Within DFT (r2SCAN), Ac4O4Se3 (Amm2, no. 38) is found to have an E_above_hull of 0.0 meV atom⁻¹, an E_coh per atom of 6.10 eV per atom, a ρ of 7.80 g/cm3 and a spin-orbit-corrected formation energy per atom of -3.096 eV per atom.
Within DFT (r2SCAN), YPdSn3 (I4mm) is found to have a bare intraband plasma frequency ħω_p of 4.04 eV, a lowest principal unscreened plasma frequency of 2.50 eV, a position of the lowest plasmon resonance of 12.92 eV, a plasmonic figure of merit −ε′/ε″ at 633 nm of 0.07, an α_s (opaque sample) of 37 % and a daylight transmittance of a 10 nm film of 15 %.
Within DFT (r2SCAN), Cs2MgHF3 (Immm, no. 71) is found to have a conduction-band effective mass of 0.70 m_e.
Within DFT (r2SCAN), Sr2Pt2Ag (Immm, no. 71) is found to have a ρλ figure of merit along the worst transport axis of 33.1 ×10⁻¹⁶ Ω m².